When Sc on Al's site next to Zr on Al's site in wurtzite AlN (space group P63mc) (charge -1, spin 1, about Cs symmetry, nucleus: N with 2 Al at 1.80 Å, 1 Zr at 2.09 Å and 1 Sc at 2.12 Å, 2.09 Å from the atom with the most spin) is calculated with HSE, the ¹⁴N A-tensor eigenvalue of smallest magnitude is -1.29 MHz, the ¹⁴N HFC principal value Aii (second largest in magnitude) is -2.13 MHz, the principal ¹⁴N hyperfine coupling constant of largest magnitude is -4.19 MHz and the core polarisation term of the ¹⁴N isotropic HFCC is -0.13 MHz.